Formula; Symmetry; System; Theory; Formation enthalpy [eV]
SnGe2Si3N8; Imm2; neutral N vacancy (next to 2 Ge and 2 Si), 28-atom cell, from the pure elements; DFT-r2SCAN; 4.2